Simulation summary

We ran RPBE on an Al adatom on Ni(100) and found that its minimum adatom–Ni distance in the ground-state adsorption geometry is 2.39 Å, its height h at the preferred adsorption site, above the top atom of the clean surface is 1.59 Å, its Bader charge at the lowest-energy site is 1.07 e and its abs(μ_spin) on the adatom (Hirshfeld, lowest site) is 0.03 μ_B.